Computed values

| formula | space group | case | functional | mean atomic volume [Å^3/atom] |
|---|---|---|---|---|
| Cu8Ge | I4/mmm | +0.5% (001) biaxial strain | PET-MAD-S 1.6 (machine-learned potential) | 11.9 |